Compound & Space group & Case & Functional & Remark & Result \\
\hline
tetragonal CuNbGe & I4/mmm, No. 139 & - & PET-OMat-S (machine-learned potential) & - & lowest optical phonon at the zone centre (negative if imaginary) 109.0 cm⁻¹ \\
tetragonal Ti4Pt4In2BiSb & I-4, No. 82 & - & vdW-DF3-opt2 & - & volume 20 Å³ per atom \\
Rb2NaAsBr2Cl4 & I4/mmm & - & r2SCAN & - & density 3.178 g/cm³; mean distance to the nearest neighbour 2.782 Å; lattice constant a 7.362 Å; lattice constant c 11.00 Å; mean distance from the Rb site to its 12 nearest neighbours 3.753 Å \\
monoclinic Sn2Si3Se6 & C2, No. 5 & - & HSE06 & - & theoretical band gap 0.0 eV \\
rhombohedral TiTaW2Mo4 & R-3m, No. 166 & - & PBEsol & - & formation energy -0.1 eV per atom \\
trigonal La2PdAl6 & P-3m1, No. 164 & - & PBEsol & - & elastic constant C33 113.7 GPa; elastic constant C44 46.71 GPa; Poisson's ratio (Hill average) 0.294; longitudinal speed of sound in a polycrystal 5.111 km/s; transverse speed of sound in a polycrystal 2.763 km/s; elastic Debye temperature 337.2 K \\
tetragonal Ca2HgNSb & P4/mmm, No. 123 & - & HSE12 & - & density of states within about 0.2 eV of the Fermi level 0.143 states/eV per atom; shear modulus (Hill average) 38.78 GPa; Young's modulus (Hill average) 97.47 GPa; elastic constant C11 116.6 GPa; elastic constant C12 24.80 GPa; elastic constant C13 52.95 GPa \\
triclinic InFeF6 & P-1, No. 2 & -1.5% axial strain along [11-20] at fixed cross-section & PBEsol0 & - & largest spin moment on one atom 4.265 μB \\
hexagonal MoAlB4 & P6/mmm, No. 191 & - & r2SCAN & - & density of states within about 0.2 eV of the Fermi level 0.372 states/eV per atom; shear modulus (Hill average) 147.9 GPa; Young's modulus (Hill average) 369.3 GPa; elastic constant C11 603.5 GPa; elastic constant C12 161.1 GPa; elastic constant C13 64.30 GPa \\
tetragonal Ru3Al2Si & P4/mmm, No. 123 & - & PBEsol & - & density of states within about 0.2 eV of the Fermi level 0.598 states/eV per atom; shear modulus (Hill average) 125.7 GPa; Young's modulus (Hill average) 320.6 GPa; elastic constant C11 405.7 GPa; elastic constant C12 163.7 GPa; elastic constant C13 154.1 GPa \\
Ga7AlS8 & P3m1 & -0.5% uniaxial strain along [11-20] & r²SCAN+D3(BJ) & - & theoretical smallest direct gap 2.298 eV \\
MgZn2SSe2 & Cm & - & HSE06 & - & theoretical smallest direct gap 2.954 eV \\
RbPtO6Cl & P312 & +1% uniaxial strain along [0001] & r²SCAN0+SOC & - & theoretical smallest direct gap 4.384 eV \\
trigonal Ni2Ga2Sn & P-3m1, No. 164 & (0001) biaxial strain, ε = -4.5% & PBEsol & without LO-TO splitting & highest zone-center phonon frequency 261 cm⁻¹ \\
rhombohedral ordered Ba0.5Sr0.5F & R-3m, No. 166 & - & PBEsol & without LO-TO splitting & highest zone-center phonon frequency 283 cm⁻¹ \\
trigonal CaSnSeO6 & P312, No. 149 & - & PBEsol & - & elastic constant C13 52.66 GPa; elastic constant C33 119.1 GPa; elastic constant C44 42.80 GPa; Poisson's ratio (Hill average) 0.287; longitudinal speed of sound in a polycrystal 6.048 km/s; transverse speed of sound in a polycrystal 3.303 km/s \\
monoclinic InB3N4 & Cm, No. 8 & (001) biaxial strain, ε = -0.5% & r2SCAN & - & longest distance from N to its first shell of neighbours 1.601 Å; strain normal to the (001) plane 0.394 % \\
ScAl3N4 & R3m & +1.5% biaxial strain in the (0001) plane, other dimensions held & PBEsol & - & energy relative to the unstrained cell 6.853 meV/atom; mean in-plane stress, positive in tension 6.235 GPa \\
Al4P3As & P-4m2 & +1% biaxial strain in the (001) plane & MACE-MPA-0 (machine-learned potential) & - & lowest optical phonon at the zone centre (negative if imaginary) 105.4 cm⁻¹ \\
hexagonal BaZnGe & P6_3/mmc, No. 194 & (0001) biaxial strain, ε∥ = +2.4%, ε⊥ = 0 & rMGGAC & - & density of states within about 0.2 eV of the Fermi level 0.127 states/eV per atom \\
tetragonal MgZn2O3 & I4/mmm, No. 139 & (001) biaxial strain, ε = -0.8% & PBEsol & - & volume 10 Å³ per atom \\
tetragonal BeMg2CdTe4 & P-42m, No. 111 & - & SevenNet-l3i5 (machine-learned potential) & - & bulk modulus 39 GPa \\
rhombohedral Ba2NiGe & R3m, No. 160 & at the lattice parameters of Ba2PdGe & r2SCAN & - & theoretical band gap 0.0 eV \\
monoclinic In2HgTe2 & P2_1/m, No. 11 & - & AM05 & - & density of states within about 0.2 eV of the Fermi level 0.374 states/eV per atom \\